Computed values

Within HISS, Sn2Cu3Pd4 [No. 12] ((100) plane strained biaxially by +2%) (remark: doubtful) is found to have an energy relative to the unstrained cell of 8.747 meV/atom.